Simulation summary

Formula & Symmetry & System & Method & Remark & Result \\
\hline
Ga₅Zr₃ & Cmcm & r²SCAN geometry, b < a < c setting & PBEsol + Boltzmann transport with a constant mean free path & the same calculation in r2SCAN missed its lab check & Hall carrier density at 295 K from the absolute value of the average Hall coefficient 1.01 ×10²² cm⁻³; Hall mobility per nm of mean free path at 295 K 2.64 cm²/(V s) \\
CsCl-type RhTi & - & r2SCAN-relaxed structure & PBEsol + Boltzmann transport with a constant mean free path & not checked against measurements; the lattice has imaginary phonons at 295 K in one or more functionals & transverse orbital magnetoresistance ratio averaged over three axes for field times mean free path of 100 T nm 0.84 %; transverse orbital magnetoresistance ratio averaged over three axes for field times mean free path of 1000 T nm 23 %; orbital Δρ∥/ρ0 averaged over three axes at Bℓ = 100 T·nm 0.36 %; orbital Δρ∥/ρ0 averaged over three axes at Bℓ = 1000 T·nm 9.6 % \\
the aqueous equilibrium [Fe(H2O)6]³⁺ + C3H3N2⁻ ⇌ [Fe(C3H4N2)(OH)(H2O)4]²⁺ + H2O & - & ligand, in any protonation state: imidazole & ωB97M-V/SMD//B3LYP-D4 with no outer waters & this method missed its lab check; the method's mean absolute error on like measurements is 8.1 log units & binding constant expressed as log10 K at 25 °C 30.0; standard reaction Gibbs energy at 25 °C -171.5 kJ mol⁻¹ \\
a-GaZnO (Ga:Zn = 2:1) & - & O atom (bonded to 4 Ga; 3.64 Å from the defect) at interstitial H (charge -1; as a hydroxyl; nearest metals Ga at 2.4 Å, Ga at 2.4 Å, Ga at 2.5 Å, Ga at 2.5 Å and Ga at 2.6 Å) & LAK on r2SCAN geometries & such values missed their lab check; a learned potential made the glass; metals trap two of the electrons, and in HSE06 such forms are almost never as stable as charge +1 & ¹⁷O quadrupolar coupling constant C_Q 4.09 MHz \\
Ni ad-cluster of 4 atoms on a freestanding MoS₂ sheet one layer thick, lacking one in 16 of its top S atoms & - & non-reacted adsorption configuration & PBEsol & the same calculation in r2SCAN+rVV10 missed its lab check & energy of the heaped or upright form less the flat-lying form 0.74 eV \\
a-InZnO (In:Zn = 5:1) & - & In atom (with a share of the trapped electrons; neighbours O at 2.12, 2.16 and 2.23 Å; nearest metal In at 2.84 Å; 2.12 Å from the defect) at an O vacancy (charge 0; the missing O was bonded to 4 In; nearest metals In at 2.1 Å, In at 2.2 Å, In at 2.6 Å, In at 2.7 Å and Zn at 3.3 Å) & LAK ΔSCF on r2SCAN geometries & not checked against measurements; a learned potential made the glass; the structure isn't a minimum in HSE06 & In 3d core-level binding energy shift relative to the In average in the defect-free film 0.00 eV \\
Mo(OH)Cl₄(ad) → MoOCl₄(ad) + H(ad) on β-Mo₂N(001) (Mo/N-terminated) & - & - & harmonic transition-state theory on optB88-vdW//rev-vdW-DF2 & the same calculation in rev-vdW-DF2 missed its lab check on barriers & log10(k1/s⁻¹), forward step, T = 200 °C 2.5; log10(k1/s⁻¹), forward step, T = 300 °C 4.3; log10(k1/s⁻¹), forward step, T = 400 °C 5.7; log₁₀(k_−1/s⁻¹), reverse step, per site with θ = 1 for each reacting adsorbate, T = 300 °C -0.7 \\
a shorted capacitor of tetragonal (P4mm) PbTiO3 (001) between MoO2-ended SrMoO3(001) electrodes & - & 17 cation planes thick, ending in PbO, cubic perovskite SrMoO3 strained to fit the film, abrupt single-domain model & LDA on r2SCAN+rVV10 geometries & the same calculation in r2SCAN+rVV10 missed its lab check; sensitive to the k-mesh; carriers spilled into the film in r2SCAN+rVV10, so barriers and fields reflect a pinned band edge, not the interface; includes any change in the interface's bonding & change in electron barrier height on polarisation reversal (pointing away from the electrode minus towards it) 0.82 eV \\
Co & P6₃/mmc & (0001) cleavage through a layer of substitutional In on Co sites, 4.78 In atoms/nm² (1 per 4 primitive surface cells), charge-neutral supercell, cleaved between atomic layers 1.98 Å apart & r2SCAN on rescaled PBEsol geometries & not checked against measurements & W_sep(with In) − W_sep(pure) per In atom for rigid cleavage -1.35 eV; peak tensile stress in unrelaxed cleavage, approximated by the stress at PBEsol's peak-stress opening 26.5 GPa; relative change in peak traction with respect to the pure crystal, estimated at the PBEsol peak opening -23.8 % \\
rutile TiO2 & P42/mnm & vanadium (V, which isn't a vacancy) on Ti's site & G0W0@r2SCAN + r2SCAN relaxation energies & less sure for a partly filled d or f shell; the host's gap is unsure; not converged with the cell's size; not checked against measurements & trap level Et − Ev (+/0) 1.68 eV \\
NH₂-functionalized (101) face of α-cristobalite SiO₂ (4.9 groups/nm²) & - & band of the twist of NH2 bonded to Hf and Si (the higher in wavenumber of 2 such; one mode per cell) at the reacting site after the step N-H* + HfCl4 → N-HfCl3* + HCl, supercell cross-section 1.6 nm² & PBEsol & not checked against measurements; one of several forms of this termination; the product may have lower forms & IR intensity per cell from the dynamic dipole normal to the surface 7.9 km/mol \\
m-ZrO₂ & - & fluorine interstitial, charge -1, atom: F with 3 Zr at 2.18 to 2.44 Å and 6 O at 2.28 to 2.62 Å, part of the defect & HSE06 ΔSCF on r2SCAN geometries & such values missed their lab check, which had only other elements & F 1s core-level binding energy shift relative to substitutional F on the O site in charge state +1 -2.03 eV \\
N–Ta pair (neutral atoms, isolated) & - & lowest-energy spin-unrestricted solution found & scalar-relativistic MP2 & unlike r2SCAN's & 2M_S at R = 0.5 Å 0.00; 2M_S at R = 1.2 Å 0.00 \\
Ni_Mo in free-standing monolayer 2H-MoSe₂ & - & - & HSE06 & a hybrid suits the metal reservoir poorly; not checked against measurements & E_form (neutral, vs. fcc Ni and bcc Mo) 4.01 eV \\
[Al(HO₂)₃(H₂O)₃] dissolved in water & - & octahedral, singlet, ligand bound by 3 O, protonated at O ×3; ligand, in any protonation state: peroxide & ωB97M-V/SMD//B3LYP-D4 with 12 explicit outer waters & - & summed IAO partial charge of the outer waters 0.08 e \\
gas-phase reaction BMe2Et → BHMe2 + C2H4 & - & - & transition-state theory on ωB97M(2)//ωB97M-V & not checked against measurements & log10[k∞(200 °C)/s⁻¹] -4.8; log10[k∞(300 °C)/s⁻¹] -1.8; log10[k∞(400 °C)/s⁻¹] 0.3 \\